formula & symmetry & case & theory & remark & E$_{surf}$ [J m⁻²] \\
\hline
Nb-Ni compound NbNi$_3$ & No. 59 & (100) face, 4.2 Å film & GGA-PBEsol & - & 2.5 \\
MgCdZn$_2$O$_4$ (magnesium cadmium zinc oxide) & No. 156 & (11$\bar{2}$0) face, 6.6 Å film & LDA & doubtful: it includes the strain energy of another functional's geometry & 1.3 \\
RbScO2 & P63/mmc & (11-20) surface, 4.9 Å film & GGA-PBE & - & 0.8 \\
Ni-Cu compound NiCu$_6$ & No. 12 & (100) face, 4.2 Å film & LDA & doubtful: it includes the strain energy of another functional's geometry & 2.0 \\
InGa2Sb2As & P3m1 & (11-20) surface, 4.3 Å film & GGA-PBEsol & - & 0.4 \\
CuPt-type InAlP$_2$(11$\bar{2}$0) surface & - & 8.0 Å film & PET-MAD-S 1.6 (machine-learned potential) & - & 0.8 \\
HfSiO$_4$ (hafnium(IV) silicate) & No. 186 & (10$\bar{1}$0) face, 5.1 Å film & MACE-MPA-0+D3(BJ) (machine-learned potential) & - & 0.4 \\
NbP (niobium monophosphide) & No. 109 & (110) face, 4.7 Å film & WC & doubtful: it includes the strain energy of another functional's geometry & 2.3 \\
Ga$_4$AlAs$_4$Sb(100) surface & No. 44 & 8.3 Å film & PET-OMat-S (machine-learned potential) & - & 0.5 \\
inverse Heusler Mn$_2$RuSi(110) surface & - & 6.1 Å film & MACE-MPA-0 (machine-learned potential) & - & 2.0 \\
ZrPtSi (zirconium platinum silicide) & No. 62 & (010) face, 7.8 Å film & revPBE & doubtful: it includes the strain energy of another functional's geometry & 2.1 \\
Ni$_2$InSb (nickel indium antimonide) & No. 31 & (010) face, 6.1 Å film & PET-OMat-S (machine-learned potential) & - & 0.8 \\
CdSb (cadmium monoantimonide) & No. 61 & (001) face, 8.5 Å film & LDA & doubtful: it includes the strain energy of another functional's geometry & 0.4 \\
SrRuO$_3$ (monostrontium ruthenate) & No. 62 & (001) face, 8.3 Å film & GGA-PBEsol & - & 1.3 \\
ScP (scandium monophosphide) & No. 194 & (11$\bar{2}$0) face, 7.4 Å film & GGA-PBE & doubtful: it includes the strain energy of another functional's geometry & 1.4 \\
L10 NiPt & P4/mmm & (110) surface, 9.6 Å film & PET-OMat-S (machine-learned potential) & - & 2.1 \\